Computed values

tetragonal MnNi2SnN [No. 123] by r2SCAN → calculated Eg 0.00 eV
HfTiIr2Cu2Ga2 [P-4m2] by HSE06 → volume per atom 14.7 Å^3/atom
orthorhombic SrNiSiGe2 [No. 42] by LDA (VWN) → calculated Eg 0.00 eV
orthorhombic Lu2S2BrI [No. 25] by PET-OMat-S+D3(BJ) (machine-learned potential) (remark: without LO-TO splitting) → highest phonon wavenumber at q = 0 (without LO–TO splitting) 321 cm^-1